Formula	Symmetry	Method	Result
FeNb2O7	P-1	r2SCAN+U+rVV10	E_f -2.47 eV per atom
PrPtPb	F-43m	DFT (r2SCAN)	theoretical density 11.06 g/cm³; energy relative to the most stable decomposition products 62 meV atom⁻¹; density of states at the Fermi level 1.64 per eV per atom